First-principles data

Formula; Space group; Case; Theory; Remark; Result
SiGe; Pm; +1.6% uniaxial strain along [010], other dimensions held; SevenNet-0 (machine-learned potential); -; "energy relative to the unstrained cell 1.883 meV/atom; uniaxial stress, positive in tension 1.721 GPa"
GaAlSbBi; P3m1, trigonal; -1.5% biaxial strain in the (0001) plane; PBE; -; "energy relative to the unstrained cell 4.604 meV/atom; mean in-plane stress, positive in tension -1.550 GPa"
ordered Mo0.25W0.75; Fm-3m, cubic; +2% biaxial strain in the (001) plane, other dimensions held; optB88-vdW; -; "energy relative to the unstrained cell 26.17 meV/atom; mean in-plane stress, positive in tension 12.43 GPa"
ordered CdSe0.5S0.5; Pmn21, orthorhombic; +1.5% biaxial strain in the (001) plane, other dimensions held; PBE; -; "energy relative to the unstrained cell 3.222 meV/atom; mean in-plane stress, positive in tension 1.469 GPa"
Sn2Pt2S4Te3Se; -; two-dimensional crystal, +3% uniaxial strain along a shortest lattice vector; MACE-MPA-0 (machine-learned potential); -; "energy relative to the unstrained cell 6.260 meV/atom; uniaxial stress, positive in tension 1.614 N/m"
ordered GeS0.25Se1.75; C2, monoclinic; +1.5% biaxial strain in the (010) plane, other dimensions held; PBE+D3(BJ); doubtful: it relaxed to a cell whose proportions differ from the given one's by over 8%; "energy relative to the unstrained cell 2.491 meV/atom; mean in-plane stress, positive in tension 0.976 GPa"
ordered Ge0.3Si0.7; R3m, rhombohedral; +3% biaxial strain in the (0001) plane, other dimensions held; PET-OMat-S (machine-learned potential); -; "energy relative to the unstrained cell 22.63 meV/atom; mean in-plane stress, positive in tension 5.349 GPa"
YSc4N5; Immm, orthorhombic; -1.5% biaxial strain in the (001) plane; PBE; -; "energy relative to the unstrained cell 7.918 meV/atom; mean in-plane stress, positive in tension -6.780 GPa"
Sr4Bi3; I-43d, cubic; -1.2% uniaxial strain along [111]; PET-MAD-S 1.6 (machine-learned potential); -; "energy relative to the unstrained cell 0.497 meV/atom; uniaxial stress, positive in tension -0.340 GPa"
LaAgW2O8; C2/m, monoclinic; -3% biaxial strain in the (001) plane; PBEsol; -; "energy relative to the unstrained cell 9.437 meV/atom; mean in-plane stress, positive in tension -3.599 GPa"
Cd3S2Se; Cm, monoclinic; -2.25% biaxial strain in the (100) plane; Stillinger-Weber (force field); -; "energy relative to the unstrained cell 10.01 meV/atom; mean in-plane stress, positive in tension -2.837 GPa"
RuIrGeSi; P4mm; -0.5% biaxial strain in the (001) plane; SevenNet-l3i5 (machine-learned potential); -; "energy relative to the unstrained cell 0.537 meV/atom; mean in-plane stress, positive in tension -1.219 GPa"
TaW2N3; R32; +3% biaxial strain in the (0001) plane; MACE-MPA-0 (machine-learned potential); -; "energy relative to the unstrained cell 39.44 meV/atom; mean in-plane stress, positive in tension 17.86 GPa"
RhCo; R-3m, rhombohedral; +2% uniaxial strain along [11-20], other dimensions held; CHGNet 0.3.0 (machine-learned potential); -; "energy relative to the unstrained cell 4.711 meV/atom; uniaxial stress, positive in tension 5.493 GPa"
Cs3AgO; P63/mmc, hexagonal; -2% biaxial strain in the (10-10) plane; LDA; -; "energy relative to the unstrained cell 2.962 meV/atom; mean in-plane stress, positive in tension -0.700 GPa"
delafossite CuRhO2; R-3m; -1.5% biaxial strain in the (0001) plane; SevenNet-0 (machine-learned potential); -; "energy relative to the unstrained cell 3.382 meV/atom; mean in-plane stress, positive in tension -2.993 GPa"
IrRh2Al3; C2/m, monoclinic; -1.2% biaxial strain in the (001) plane; PBEsol; doubtful; energy relative to the unstrained cell 5.354 meV/atom
SbAsP2; P1; +6.75% shear strain between [010] and [100]; LDA; -; "energy relative to the unstrained cell 21.62 meV/atom; shear stress 4.695 GPa"
Y2Sc3N5; C2/m, monoclinic; +3% biaxial strain in the (100) plane; r2SCAN; -; "energy relative to the unstrained cell 28.25 meV/atom; mean in-plane stress, positive in tension 11.42 GPa"
SiO2; Pna21, orthorhombic; +1.2% uniaxial strain along [010]; non-SCC DFTB (tight binding); -; "energy relative to the unstrained cell 0.301 meV/atom; uniaxial stress, positive in tension 0.570 GPa"
KCaCO3F; P-6m2, hexagonal; -2.4% biaxial strain in the (0001) plane; PBEsol; -; "energy relative to the unstrained cell 7.842 meV/atom; mean in-plane stress, positive in tension -3.542 GPa"
β-SiC; -; +2.4% uniaxial strain along [001]; LDA; -; "energy relative to the unstrained cell 5.949 meV/atom; uniaxial stress, positive in tension 8.198 GPa"
RuFe2Pd; P4/mmm, tetragonal; +0.75% biaxial strain in the (100) plane; MACE-MPA-0 (machine-learned potential); not the ground state; "energy relative to the unstrained cell 0.283 meV/atom; mean in-plane stress, positive in tension 0.481 GPa"
cubic double perovskite Ba2ZnWO6; -; +2.4% uniaxial strain along [110]; PET-MAD-S 1.6+D3(BJ) (machine-learned potential); -; "energy relative to the unstrained cell 3.905 meV/atom; uniaxial stress, positive in tension 3.859 GPa"